DFT results

Crystal  System  Method  Shortest S-Ru contact [Å]  Minimum S-S distance [Å]  net atomic charge of the S solute from Bader analysis [e]  Δδn (normal expansion, relative to clean GB) [Å]
S guest atoms at the symmetric (10-13)[1-210] tilt boundary of hcp Ru  taking the place of ruthenium atoms, 4.5 solute atoms per square nanometre  DFT-r2SCAN  2.33  2.70  -0.50  -0.12